Simulation summary

Sn₃Bi₆Sb₂As (space group C2/m, #12) / MACE-MPA-0 (machine-learned potential) (remark: doubtful: the cell and its end members may not have kept one structure) / energy of mixing ΔE_mix (reference states: SnBi₂Sb and SnBi₂As, both in space group R3̄m): 3.360 meV/atom